Computed values

optB88-vdW//rev-vdW-DF2 gives AlH₂(N(CH₃)₃)* → AlH(N(CH₃)₃)* + H* on Pt(111) (remark: the same calculation in rev-vdW-DF2 missed its lab check; a pose with a barely broken bond is lower; the path may rise further; only an estimate, as no saddle converged) a barrier height from the adsorbed reactant to the transition state of 0.17 eV.

optB88-vdW//rev-vdW-DF2 gives SiCl₄* dissociation into SiCl₃* and Cl* on the Si-terminated (112) surface of tetragonal MoSi₂ with 6.5 preadsorbed Br atoms per nm² (surface cell area 1.24 nm²) (remark: the same calculation in rev-vdW-DF2 missed its lab check on clean surfaces' barriers; the surface itself rearranges; the layer has a lower arrangement that the search missed; the layer rearranges into a higher form than its reference, and a lower one may exist) a barrier height from the adsorbed reactant to the transition state of 1.79 eV.

RPBE//rev-vdW-DF2 gives the reaction HCOOH* → CHOH* + O* on Ir(111) precovered with 1.2 (EtCp) per nm² (1.61 nm² cell) (remark: the reactant is unbound in this method, so this means little) a barrier height from the adsorbed reactant to the transition state of 0.96 eV.

r2SCAN+rVV10//rev-vdW-DF2 predicts that the reaction Ti(CH3)Cl2* → Ti(CH3)Cl* + Cl* on Si/Ti-terminated C54-TiSi2(131) (axes a < b < c) (remark: the same calculation in rev-vdW-DF2 missed its lab check) has a barrier height from the adsorbed reactant to the transition state of 0.88 eV.

RPBE//rev-vdW-DF2 gives the reaction Ru(cyclo[CCHCHCHCHCH])(chd)* → Ru(chd)* + cyclo[CCHCHCHCHCH]* on Ru(0001) precovered with 7.5 CO per nm² (1.59 nm² cell, chd: 1,3-cyclohexadiene) (remark: an adsorbate's ring lies on the surface, and has nearly left its metal) a barrier height from the adsorbed reactant to the transition state of 0.91 eV.

rev-vdW-DF2 predicts that the reaction Hf(CH3)(Cp)* → Hf(Cp)* + CH3* on Si-terminated HfSi(210) (axes b < c < a) (remark: this method missed its lab check) has a barrier height from the adsorbed reactant to the transition state of 1.41 eV.

optB88-vdW//rev-vdW-DF2 gives Cl loss from TaCl₅* to give TaCl₄* and Cl* on the Al-terminated (110) facet of Al₃Ta already carrying 17.9 Ta adatoms per nm² (surface cell area 1.4 nm²) (remark: the same calculation in rev-vdW-DF2 missed its lab check on clean surfaces' barriers; an adsorbed state may be short-lived; it may split as it lands; further bonds break past the saddle) a barrier height from the adsorbed reactant to the transition state of 0.02 eV.

rev-vdW-DF2 predicts that RhF₆* dissociation to RhF₅* + F* on C₂H₅/Rh(111) with 5.0 C₂H₅ species/nm² (surface cell area 1.01 nm²) (remark: this method missed its lab check on clean surfaces' barriers) has a barrier height from the adsorbed reactant to the transition state of 1.08 eV.

r2SCAN+rVV10//rev-vdW-DF2 gives the surface reaction CH₃C(C)(CH₃)NH₂_ads → CH₃C(C)CH₃_ads + NH₂_ads over W(110) (remark: the same calculation in rev-vdW-DF2 missed its lab check) a barrier height from the adsorbed reactant to the transition state of 0.83 eV.

r2SCAN+rVV10//rev-vdW-DF2 predicts that the reaction CoCp(CO)2* → Co(CO)2* + (Cp)* on Si-terminated CoSi2(111) precovered with 8.1 H per nm² (surface cell area 1.49 nm²) (remark: the same calculation in rev-vdW-DF2 missed its lab check on clean surfaces' barriers; the layer has a lower arrangement that the search missed; DFT didn't follow the whole path) has a barrier height from the adsorbed reactant to the transition state of 0.82 eV and an energy of the activated complex relative to the reactant in the gas phase of -0.44 eV.

r2SCAN+rVV10//rev-vdW-DF2 predicts that the H-abstraction step of adsorbed Mo((CH₃)₃CN)2(N(CH₃)₂)2 on Mo(321) at an B areal density of 16.2 nm⁻², yielding Mo(CH₃C(CH₂)(CH₃)N)((CH₃)₃CN)(N(CH₃)₂)2* and H* (surface cell area 1.67 nm²) (remark: the same calculation in rev-vdW-DF2 missed its lab check on clean surfaces' barriers; an adsorbed state may be short-lived; the barrier may be far too high, as the path may not begin at the reactant's lowest pose) has a barrier height from the adsorbed reactant to the transition state of 1.40 eV.

rev-vdW-DF2 gives the reaction Cu(P(CH3)3)(acac)* → Cu(acac)* + P(CH3)3* on Al-terminated θ-CuAl2(001) precovered with 5.5 C2H5 per nm² (1.83 nm² cell, acac: acetylacetonate) (remark: this method missed its lab check on clean surfaces' barriers; the surface itself rearranges; an adsorbed state may be short-lived; it may split as it lands; the layer rearranges into a higher form than its reference, and a lower one may exist; a lower path, on which other bonds change too, may exist) a barrier height from the adsorbed reactant to the transition state of 0.69 eV.

rev-vdW-DF2 gives the reaction Ni(cyclo[C(CHCH3)CHCHCHCH])* → Ni* + cyclo[C(CHCH3)CHCHCHCH]* on Ni/Si-terminated NiSi(010) (axes b < a < c) (remark: this method missed its lab check; a bond is so stretched that an adsorbate may be little more than its pieces; the barrier may be far too high, as the path may not begin at the reactant's lowest pose; the path may not begin at the reactant's pose) a barrier height from the adsorbed reactant to the transition state of 0.92 eV.

r2SCAN+rVV10//rev-vdW-DF2 gives the reaction SiCl4* → SiCl3* + Cl* on Si-terminated tetragonal WSi2(112) precovered with 8.0 Cl per nm² (1.24 nm² cell) (remark: the same calculation in rev-vdW-DF2 missed its lab check on clean surfaces' barriers; the surface itself rearranges; the layer has a lower arrangement that the search missed; the barrier may be too high, as the path starts above the reactants' lowest state; the layer rearranges into a higher form than its reference, and a lower one may exist; may include a further rebuilding of the surface) a barrier height from the adsorbed reactant to the transition state of 3.22 eV.

rev-vdW-DF2 gives the reaction CCHCHCHCC* → CCHCHCHC* + C* on Si-terminated TiSi(210) (axes b < c < a) (remark: this method missed its lab check) a barrier height from the adsorbed reactant to the transition state of 1.22 eV.

optB88-vdW//rev-vdW-DF2 predicts that loss of one H atom from adsorbed CH₂CHNH₂ to the surface, forming CHCHNH₂* and H*, on Al-terminated NiAl(100) (remark: the same calculation in rev-vdW-DF2 missed its lab check) has a barrier height from the adsorbed reactant to the transition state of 1.30 eV and an energy of the activated complex relative to the reactant in the gas phase of -1.34 eV.

RPBE//rev-vdW-DF2 predicts that the elementary step CH₃CH₂CHC* → CH₃CHCHC* + H* on the Al/Cu-terminated η2-CuAl(001) surface, with cell axes ordered b < c < a has a barrier height from the adsorbed reactant to the transition state of 1.23 eV.

optB88-vdW//rev-vdW-DF2 predicts that the elementary step RuCl₂(CO)₃* ⟶ RuCl₂(CO)₂* + CO* on RuAl(100) (Al termination) precovered with 5.6 CH₃/nm² (surface cell area 1.07 nm²) (remark: the same calculation in rev-vdW-DF2 missed its lab check on clean surfaces' barriers; the layer rearranges into a higher form than its reference, and a lower one may exist) has a barrier height from the adsorbed reactant to the transition state of 1.06 eV.

rev-vdW-DF2 gives the reaction HfHCp(NH)* → HfH(NH)* + (Cp)* on Hf/N-terminated HfN(100) (remark: this method missed its lab check; the saddle has no imaginary mode on a rigid slab; a much lower path may exist; DFT didn't follow the whole path) a barrier height from the adsorbed reactant to the transition state of 1.68 eV.

r2SCAN+rVV10//rev-vdW-DF2 gives the reaction HCl* → Cl* + H* on Si-terminated IrSi(011) (axes b < a < c) precovered with 10.2 P per nm² (1.57 nm² cell) (remark: the same calculation in rev-vdW-DF2 missed its lab check on clean surfaces' barriers; the surface itself rearranges) a barrier height from the adsorbed reactant to the transition state of 0.61 eV, an energy of the activated complex relative to the reactant in the gas phase of 0.32 eV and a coverage-induced shift of the transition-state energy from its clean-surface value, both relative to the gas phase of 0.64 eV.

rev-vdW-DF2 gives the dissociation of adsorbed Mo(PF₃)₅ into adsorbed Mo(PF₃)₄ and PF₃ on the Si-terminated Mo₅Si₃(110) surface (remark: this method missed its lab check) a barrier height from the adsorbed reactant to the transition state of 0.54 eV.

rev-vdW-DF2 predicts that H loss from Ta(CH₃)₃Cl₂* to give Ta(CH₂)(CH₃)₂Cl₂* and H* on the Si-terminated (10-12) facet of TaSi₂ already carrying 6.5 I adatoms per nm² (surface cell area 1.53 nm²) (remark: this method missed its lab check on clean surfaces' barriers; the surface itself rearranges; an adsorbed state may be short-lived; the layer rearranges into a higher form than its reference, and a lower one may exist; the search may have missed a lower arrangement of the layer) has a barrier height from the adsorbed reactant to the transition state of 2.26 eV.

r2SCAN+rVV10//rev-vdW-DF2 predicts that the reaction Ni(Me-amd)* → Ni(CH3NC(CH3)NCH2)* + H* on Al-terminated Ni2Al3(10-11) (Me-amd: N,N'-dimethylacetamidinate) (remark: the same calculation in rev-vdW-DF2 missed its lab check; the barrier may be too low, as DFT didn't follow the whole path) has a barrier height from the adsorbed reactant to the transition state of 0.59 eV.

rev-vdW-DF2 gives the reaction SiIOC(CH₃)(CHC(CH₃)(O))* → acac* + SiI* on Sc/Si-terminated ScSi(010) (axes c < a < b) (acac: acetylacetonate) (remark: this method missed its lab check; close to its periodic image, so may depend on the cell's size; the path may rise further; the barrier may be far too high, as the path may not begin at the reactant's lowest pose; only an estimate, as no saddle converged; further bonds break past the saddle) a barrier height from the adsorbed reactant to the transition state of 0.89 eV.

optB88-vdW//rev-vdW-DF2 gives the reaction Ni(CH2CHCH2)(Cp)* → Ni(Cp)* + CH2CHCH2* on Si-terminated NiSi2(111) precovered with 2.6 N(CH3)2 per nm² (1.15 nm² cell) (remark: the same calculation in rev-vdW-DF2 missed its lab check on clean surfaces' barriers) a barrier height from the adsorbed reactant to the transition state of 0.27 eV, an energy of the activated complex relative to the reactant in the gas phase of -1.22 eV and a coverage-induced shift of the transition-state energy from its clean-surface value, both relative to the gas phase of 0.37 eV.

rev-vdW-DF2 gives the dissociation of adsorbed Mo(NH₂)(PF₃)₂ into adsorbed Mo(NH)(PF₃)₂ and H on Mo/N-terminated β-Mo₂N(001) (remark: this method missed its lab check) a barrier height from the adsorbed reactant to the transition state of 1.28 eV.

r2SCAN+rVV10//rev-vdW-DF2 predicts that the reaction cyclo[C(CH2)CCCHCH]* → cyclo[C(CH)CCCHCH]* + H* on Al-terminated D023-ZrAl3(110) (remark: the same calculation in rev-vdW-DF2 missed its lab check) has a barrier height from the adsorbed reactant to the transition state of 1.40 eV.